Simulation summary

Formula & Symmetry & Method & Result \\
\hline
Rh2GaAl & P4/mmm, no. 123 & r2SCAN meta-GGA & bare conduction-electron plasma energy Ep 4.93 eV; lowest of the three principal unscreened plasma energies 4.62 eV; ħω of the lowest plasmon 19.74 eV; solar absorptance αs (opaque) 49 %; T_vis of a 10 nm film 33 %; hyperbolic spectral bandwidth Δ(ħω) 0.00 eV \\
Ta3W3Mo2 & Immm, no. 71 & r2SCAN meta-GGA & bare conduction-electron plasma energy Ep 6.69 eV; lowest of the three principal unscreened plasma energies 5.53 eV; LSPR quality factor −ε′/ε″ (λ = 633 nm) 0.10; solar absorptance αs (opaque) 35 %; T_vis of a 10 nm film 19 %; hyperbolic spectral bandwidth Δ(ħω) 0.00 eV \\
Pr2Re3B6 & C2/c, no. 15 & r2SCAN meta-GGA & bare conduction-electron plasma energy Ep 2.30 eV; lowest of the three principal unscreened plasma energies 1.86 eV; ħω of the lowest plasmon 18.13 eV; solar absorptance αs (opaque) 50 %; T_vis of a 10 nm film 23 %; hyperbolic spectral bandwidth Δ(ħω) 0.00 eV \\
Mg3Ag2Sn & P4/mmm, no. 123 & r2SCAN meta-GGA & bare conduction-electron plasma energy Ep 7.66 eV; lowest of the three principal unscreened plasma energies 6.44 eV; ħω of the lowest plasmon 10.20 eV; LSPR quality factor −ε′/ε″ (λ = 633 nm) 1.9; solar absorptance αs (opaque) 16 %; T_vis of a 10 nm film 24 % \\
YCuZn3 & Cmcm & r2SCAN meta-GGA & bare conduction-electron plasma energy Ep 6.40 eV; lowest of the three principal unscreened plasma energies 5.81 eV; ħω of the lowest plasmon 12.97 eV; LSPR quality factor −ε′/ε″ (λ = 633 nm) 1.9; solar absorptance αs (opaque) 25 %; T_vis of a 10 nm film 49 % \\
ThB6 & Pm-3m, no. 221 & r2SCAN meta-GGA & bare conduction-electron plasma energy Ep 6.57 eV; ħω of the lowest plasmon 10.83 eV; LSPR quality factor −ε′/ε″ (λ = 633 nm) 0.21; solar absorptance αs (opaque) 42 %; T_vis of a 10 nm film 59 %; ⟨ε2^inter⟩ (800–2500 nm) 3.9 \\
FeRh4AgGa2 & P4/mmm, no. 123 & r2SCAN meta-GGA & bare conduction-electron plasma energy Ep 4.53 eV; lowest of the three principal unscreened plasma energies 4.35 eV; ħω of the lowest plasmon 16.95 eV; LSPR quality factor −ε′/ε″ (λ = 633 nm) 0.01; solar absorptance αs (opaque) 42 %; T_vis of a 10 nm film 18 % \\
ScNi5Si2 & Immm, no. 71 & r2SCAN meta-GGA & bare conduction-electron plasma energy Ep 3.24 eV; lowest of the three principal unscreened plasma energies 3.06 eV; ħω of the lowest plasmon 18.38 eV; LSPR quality factor −ε′/ε″ (λ = 633 nm) 0.40; solar absorptance αs (opaque) 39 %; T_vis of a 10 nm film 28 % \\
Au4GeBi5 & C2/m, no. 12 & r2SCAN+rVV10 & bare conduction-electron plasma energy Ep 5.57 eV; lowest of the three principal unscreened plasma energies 4.71 eV; ħω of the lowest plasmon 10.01 eV; LSPR quality factor −ε′/ε″ (λ = 633 nm) 0.86; solar absorptance αs (opaque) 25 %; T_vis of a 10 nm film 19 % \\
Pd5SnAs & P4/mmm, no. 123 & r2SCAN meta-GGA & bare conduction-electron plasma energy Ep 4.51 eV; lowest of the three principal unscreened plasma energies 4.42 eV; LSPR quality factor −ε′/ε″ (λ = 633 nm) 0.33; solar absorptance αs (opaque) 39 %; T_vis of a 10 nm film 22 %; hyperbolic spectral bandwidth Δ(ħω) 0.00 eV \\
ZrCoIn & P-62m, no. 189 & r2SCAN meta-GGA & bare conduction-electron plasma energy Ep 2.02 eV; lowest of the three principal unscreened plasma energies 1.64 eV; ħω of the lowest plasmon 14.22 eV; solar absorptance αs (opaque) 46 %; T_vis of a 10 nm film 16 %; hyperbolic spectral bandwidth Δ(ħω) 0.00 eV \\
Nb2CoAl3 & P63/mmc, no. 194 & r2SCAN meta-GGA & bare conduction-electron plasma energy Ep 2.35 eV; ħω of the lowest plasmon 18.74 eV; solar absorptance αs (opaque) 43 %; T_vis of a 10 nm film 21 %; hyperbolic spectral bandwidth Δ(ħω) 0.00 eV; ⟨ε2^inter⟩ (800–2500 nm) 42 \\